An O atom (bonded to 2 In and 2 Zn; 2.70 Å from the defect) at an O vacancy (charge +2; the missing O was bonded to 2 Ga and 3 Zn; nearest metals Zn at 2.1 Å, Ga at 2.2 Å, Zn at 2.4 Å, Zn at 2.4 Å and Ga at 2.8 Å) in amorphous InGaZnO4 of low density (5.53 g/cm³) was studied in LAK on r2SCAN geometries (remark: such values missed their lab check; a learned potential made the glass; includes a lasting rearrangement of the glass), where its nuclear quadrupole coupling constant C_Q of ¹⁷O equals 4.09 MHz.